r2SCAN meta-GGA predicts that the (110) facet of cubic Cs2KIrF6 [Fm-3m, No. 225] (6.4 Å thick film) has a surface formation energy of 0.38 J m⁻².
PET-MAD-S 1.6 (machine-learned potential) predicts that the (010) facet of monoclinic ordered Si1.5Ge0.5C [Cm, No. 8] (7.8 Å thick film) has a surface formation energy of 1.47 J m⁻².
r²SCAN+D3(BJ) predicts that the (100) facet of tetragonal TiTaCu [P4/nmm, No. 129] (4.8 Å thick film) has a surface formation energy of 2.74 J m⁻².
GGA-PBEsol predicts that the (11-20) facet of rhombohedral LaYAsSb [R3m, No. 160] (8.6 Å thick film) has a surface formation energy of 1.15 J m⁻².